r2SCAN+rVV10 shifted to the HSE06 gap gives C11H12O3 [C2, No. 5] a threshold energy for direct absorption of 1 per micrometer of 4.00 eV, a theoretical absorption onset energy minus bandgap of 0.34 eV, a threshold energy for direct absorption of 10 per micrometer of 4.37 eV, a direct absorption coefficient at 589 nm of 0.00 per μm and an ideal solar cell efficiency for a 0.5 μm thick absorber with direct absorption only of 0.0 %.

r2SCAN shifted to the HSE06 gap gives Cs3PmV2O8 [P-3m1] (remark: 4f levels left out) a threshold energy for direct absorption of 1 per micrometer of 5.04 eV, a theoretical absorption onset energy minus bandgap of 0.11 eV, a threshold energy for direct absorption of 10 per micrometer of 5.31 eV, a direct absorption coefficient at 589 nm of 0.00 per μm and an ideal solar cell efficiency for a 0.5 μm thick absorber with direct absorption only of 0.0 %.

r2SCAN+rVV10 shifted to the HSE06 gap predicts that CsRbPbCl4 [I4mm, No. 107] has a threshold energy for direct absorption of 1 per micrometer of 3.35 eV, a theoretical absorption onset energy minus bandgap of 0.00 eV, a threshold energy for direct absorption of 10 per micrometer of 3.89 eV, a direct absorption coefficient at 589 nm of 0.00 per μm and an ideal solar cell efficiency for a 0.5 μm thick absorber with direct absorption only of 2.0 %.

r2SCAN shifted to the HSE06 gap + SOC predicts that Rb2K3NpO6 [C2/m, No. 12] has a threshold energy for direct absorption of 1 per micrometer of 3.43 eV, a theoretical absorption onset energy minus bandgap of 0.43 eV, a threshold energy for direct absorption of 10 per micrometer of 4.62 eV, a direct absorption coefficient at 589 nm of 0.00 per μm and an ideal solar cell efficiency for a 0.5 μm thick absorber with direct absorption only of 2.0 %.

r2SCAN+rVV10 shifted to the HSE06 gap gives Pb3O2(SO3) [Cmc2_1, No. 36] a threshold energy for direct absorption of 1 per micrometer of 3.74 eV, a theoretical absorption onset energy minus bandgap of 0.05 eV, a threshold energy for direct absorption of 10 per micrometer of 4.16 eV, a direct absorption coefficient at 589 nm of 0.00 per μm and an ideal solar cell efficiency for a 0.5 μm thick absorber with direct absorption only of 0.4 %.

r2SCAN+rVV10 shifted to the HSE06 gap gives RbTl2InCl6 [R-3] a threshold energy for direct absorption of 1 per micrometer of 5.06 eV, a theoretical absorption onset energy minus bandgap of 0.24 eV, a threshold energy for direct absorption of 10 per micrometer of 5.17 eV, a direct absorption coefficient at 589 nm of 0.00 per μm and an ideal solar cell efficiency for a 0.5 μm thick absorber with direct absorption only of 0.0 %.

r2SCAN+rVV10 shifted to the HSE06 gap gives C14H16N6O2 [Cc, No. 9] a threshold energy for direct absorption of 1 per micrometer of 3.58 eV, a theoretical absorption onset energy minus bandgap of 0.01 eV, a threshold energy for direct absorption of 10 per micrometer of 3.65 eV, a direct absorption coefficient at 589 nm of 0.00 per μm and an ideal solar cell efficiency for a 0.5 μm thick absorber with direct absorption only of 0.9 %.

r2SCAN shifted to the HSE06 gap gives PbPtF6 [R-3m, No. 166] a threshold energy for direct absorption of 1 per micrometer of 4.51 eV, a theoretical absorption onset energy minus bandgap of 0.65 eV, a threshold energy for direct absorption of 10 per micrometer of 6.78 eV, a direct absorption coefficient at 589 nm of 0.00 per μm and an ideal solar cell efficiency for a 0.5 μm thick absorber with direct absorption only of 0.0 %.

r2SCAN shifted to the HSE06 gap gives LaRhF6 [R-3, No. 148] a threshold energy for direct absorption of 1 per micrometer of 4.60 eV, a theoretical absorption onset energy minus bandgap of 0.11 eV, a threshold energy for direct absorption of 10 per micrometer of 6.52 eV, a direct absorption coefficient at 589 nm of 0.00 per μm and an ideal solar cell efficiency for a 0.5 μm thick absorber with direct absorption only of 0.0 %.

r2SCAN shifted to the HSE06 gap gives Ir2Cd3H12 [P1] a threshold energy for direct absorption of 1 per micrometer of 4.36 eV, a theoretical absorption onset energy minus bandgap of 0.80 eV, a threshold energy for direct absorption of 10 per micrometer of 4.84 eV, a direct absorption coefficient at 589 nm of 0.00 per μm and an ideal solar cell efficiency for a 0.5 μm thick absorber with direct absorption only of 0.0 %.

r2SCAN+rVV10 shifted to the HSE06 gap gives Tl2CdBr3Cl [Immm, No. 71] a threshold energy for direct absorption of 1 per micrometer of 3.49 eV, a theoretical absorption onset energy minus bandgap of 0.32 eV, a threshold energy for direct absorption of 10 per micrometer of 4.43 eV, a direct absorption coefficient at 589 nm of 0.00 per μm and an ideal solar cell efficiency for a 0.5 μm thick absorber with direct absorption only of 1.1 %.

r2SCAN shifted to the HSE06 gap predicts that K2NiF4-type Rb2MgF4 [I4/mmm, No. 139] has a threshold energy for direct absorption of 1 per micrometer of 8.76 eV, a theoretical absorption onset energy minus bandgap of 0.16 eV, a threshold energy for direct absorption of 10 per micrometer of 9.47 eV, a direct absorption coefficient at 589 nm of 0.00 per μm and an ideal solar cell efficiency for a 0.5 μm thick absorber with direct absorption only of 0.0 %.

r2SCAN+rVV10 shifted to the HSE06 gap gives C20H26CuN4O8 [P-1, No. 2] a threshold energy for direct absorption of 1 per micrometer of 3.38 eV, a theoretical absorption onset energy minus bandgap of 0.14 eV, a threshold energy for direct absorption of 10 per micrometer of 4.45 eV, a direct absorption coefficient at 589 nm of 0.00 per μm and an ideal solar cell efficiency for a 0.5 μm thick absorber with direct absorption only of 0.7 %.

r2SCAN+rVV10 shifted to the HSE06 gap predicts that C17H17N3O2S [P21] has a threshold energy for direct absorption of 1 per micrometer of 4.51 eV, a theoretical absorption onset energy minus bandgap of 0.01 eV, a threshold energy for direct absorption of 10 per micrometer of 4.53 eV, a direct absorption coefficient at 589 nm of 0.00 per μm and an ideal solar cell efficiency for a 0.5 μm thick absorber with direct absorption only of 0.0 %.

r2SCAN+U shifted to the HSE06 gap gives Pb3Fe2F12 [P-1, No. 2] a threshold energy for direct absorption of 1 per micrometer of 4.48 eV, a theoretical absorption onset energy minus bandgap of 0.09 eV, a threshold energy for direct absorption of 10 per micrometer of 4.62 eV, a direct absorption coefficient at 589 nm of 0.00 per μm and an ideal solar cell efficiency for a 0.5 μm thick absorber with direct absorption only of 0.0 %.

r2SCAN+rVV10 shifted to the HSE06 gap predicts that (NO2)ClO4 [C2/c] has a threshold energy for direct absorption of 1 per micrometer of 3.87 eV, a theoretical absorption onset energy minus bandgap of 0.02 eV, a threshold energy for direct absorption of 10 per micrometer of 3.95 eV, a direct absorption coefficient at 589 nm of 0.00 per μm and an ideal solar cell efficiency for a 0.5 μm thick absorber with direct absorption only of 0.1 %.

r2SCAN+rVV10 shifted to the HSE06 gap gives C17H16Br2N2 [P21] a threshold energy for direct absorption of 1 per micrometer of 4.31 eV, a theoretical absorption onset energy minus bandgap of 0.01 eV, a threshold energy for direct absorption of 10 per micrometer of 4.87 eV, a direct absorption coefficient at 589 nm of 0.00 per μm and an ideal solar cell efficiency for a 0.5 μm thick absorber with direct absorption only of 0.0 %.

r2SCAN+rVV10 shifted to the HSE06 gap gives C2HO2Cl3 [P2_1/c, No. 14] a threshold energy for direct absorption of 1 per micrometer of 6.12 eV, a theoretical absorption onset energy minus bandgap of 0.05 eV, a threshold energy for direct absorption of 10 per micrometer of 6.34 eV, a direct absorption coefficient at 589 nm of 0.00 per μm and an ideal solar cell efficiency for a 0.5 μm thick absorber with direct absorption only of 0.0 %.

r2SCAN+rVV10 shifted to the HSE06 gap gives RbLiBr2 [Cmcm, No. 63] a threshold energy for direct absorption of 1 per micrometer of 5.76 eV, a theoretical absorption onset energy minus bandgap of 0.19 eV, a threshold energy for direct absorption of 10 per micrometer of 6.72 eV, a direct absorption coefficient at 589 nm of 0.00 per μm and an ideal solar cell efficiency for a 0.5 μm thick absorber with direct absorption only of 0.0 %.

r2SCAN+rVV10 shifted to the HSE06 gap predicts that K2AlP2S7 [C2/m, No. 12] has a threshold energy for direct absorption of 1 per micrometer of 3.76 eV, a theoretical absorption onset energy minus bandgap of 0.56 eV, a threshold energy for direct absorption of 10 per micrometer of 4.47 eV, a direct absorption coefficient at 589 nm of 0.00 per μm and an ideal solar cell efficiency for a 0.5 μm thick absorber with direct absorption only of 0.9 %.

r2SCAN shifted to the HSE06 gap predicts that Lu2TiO5 [Cmcm, No. 63] has a threshold energy for direct absorption of 1 per micrometer of 5.01 eV, a theoretical absorption onset energy minus bandgap of 0.21 eV, a threshold energy for direct absorption of 10 per micrometer of 5.21 eV, a direct absorption coefficient at 589 nm of 0.00 per μm and an ideal solar cell efficiency for a 0.5 μm thick absorber with direct absorption only of 0.0 %.

r2SCAN+U shifted to the HSE06 gap predicts that ZnNiVO(PO4)2 [Pnma, No. 62] has a threshold energy for direct absorption of 1 per micrometer of 3.63 eV, a theoretical absorption onset energy minus bandgap of 0.14 eV, a threshold energy for direct absorption of 10 per micrometer of 4.76 eV, a direct absorption coefficient at 589 nm of 0.00 per μm and an ideal solar cell efficiency for a 0.5 μm thick absorber with direct absorption only of 0.3 %.

r2SCAN shifted to the HSE06 gap gives Al2(B3O7)(OH) [Pnma, No. 62] a threshold energy for direct absorption of 1 per micrometer of 7.81 eV, a theoretical absorption onset energy minus bandgap of 0.55 eV, a threshold energy for direct absorption of 10 per micrometer of 8.84 eV, a direct absorption coefficient at 589 nm of 0.00 per μm and an ideal solar cell efficiency for a 0.5 μm thick absorber with direct absorption only of 0.0 %.

r2SCAN shifted to the HSE06 gap gives TlCO3 [R-3] a threshold energy for direct absorption of 1 per micrometer of 3.86 eV, a theoretical absorption onset energy minus bandgap of 0.83 eV, a threshold energy for direct absorption of 10 per micrometer of 4.40 eV, a direct absorption coefficient at 589 nm of 0.00 per μm and an ideal solar cell efficiency for a 0.5 μm thick absorber with direct absorption only of 0.1 %.

r2SCAN shifted to the HSE06 gap predicts that Ag2CuP2O7 [C2/c, No. 15] has a threshold energy for direct absorption of 1 per micrometer of 3.33 eV, a theoretical absorption onset energy minus bandgap of 0.04 eV, a threshold energy for direct absorption of 10 per micrometer of 3.38 eV, a direct absorption coefficient at 589 nm of 0.00 per μm and an ideal solar cell efficiency for a 0.5 μm thick absorber with direct absorption only of 2.1 %.

r2SCAN+U+rVV10 shifted to the HSE06 gap predicts that RbCo2ScBr8 [C2/m, No. 12] has a threshold energy for direct absorption of 1 per micrometer of 3.66 eV, a theoretical absorption onset energy minus bandgap of 0.09 eV, a threshold energy for direct absorption of 10 per micrometer of 4.11 eV, a direct absorption coefficient at 589 nm of 0.00 per μm and an ideal solar cell efficiency for a 0.5 μm thick absorber with direct absorption only of 0.6 %.

r2SCAN+rVV10 shifted to the HSE06 gap gives Na2(NH3)H2 [Cm, No. 8] a threshold energy for direct absorption of 1 per micrometer of 4.83 eV, a theoretical absorption onset energy minus bandgap of 0.58 eV, a threshold energy for direct absorption of 10 per micrometer of 4.86 eV, a direct absorption coefficient at 589 nm of 0.00 per μm and an ideal solar cell efficiency for a 0.5 μm thick absorber with direct absorption only of 0.0 %.

r2SCAN shifted to the HSE06 gap predicts that Na2SnIr2S6 [C2/m, No. 12] has a threshold energy for direct absorption of 1 per micrometer of 2.86 eV, a theoretical absorption onset energy minus bandgap of 0.16 eV, a threshold energy for direct absorption of 10 per micrometer of 3.00 eV, a direct absorption coefficient at 589 nm of 0.00 per μm and an ideal solar cell efficiency for a 0.5 μm thick absorber with direct absorption only of 6.1 %.

r2SCAN+rVV10 shifted to the HSE06 gap predicts that C14H13NO2 [P-1] has a threshold energy for direct absorption of 1 per micrometer of 3.06 eV, a theoretical absorption onset energy minus bandgap of 0.02 eV, a threshold energy for direct absorption of 10 per micrometer of 3.10 eV, a direct absorption coefficient at 589 nm of 0.00 per μm and an ideal solar cell efficiency for a 0.5 μm thick absorber with direct absorption only of 3.8 %.

r2SCAN shifted to the HSE06 gap + SOC predicts that Sr2UO5 [P2_1/c, No. 14] has a threshold energy for direct absorption of 1 per micrometer of 3.91 eV, a theoretical absorption onset energy minus bandgap of 0.15 eV, a threshold energy for direct absorption of 10 per micrometer of 5.05 eV, a direct absorption coefficient at 589 nm of 0.00 per μm and an ideal solar cell efficiency for a 0.5 μm thick absorber with direct absorption only of 0.2 %.

r2SCAN shifted to the HSE06 gap predicts that Sr3SiO5 [P4/ncc, No. 130] has a threshold energy for direct absorption of 1 per micrometer of 5.74 eV, a theoretical absorption onset energy minus bandgap of 0.19 eV, a threshold energy for direct absorption of 10 per micrometer of 6.82 eV, a direct absorption coefficient at 589 nm of 0.00 per μm and an ideal solar cell efficiency for a 0.5 μm thick absorber with direct absorption only of 0.0 %.

r2SCAN+rVV10 shifted to the HSE06 gap predicts that C4H10BClN2O [P-1, No. 2] has a threshold energy for direct absorption of 1 per micrometer of 7.21 eV, a theoretical absorption onset energy minus bandgap of 0.35 eV, a threshold energy for direct absorption of 10 per micrometer of 7.66 eV, a direct absorption coefficient at 589 nm of 0.00 per μm and an ideal solar cell efficiency for a 0.5 μm thick absorber with direct absorption only of 0.0 %.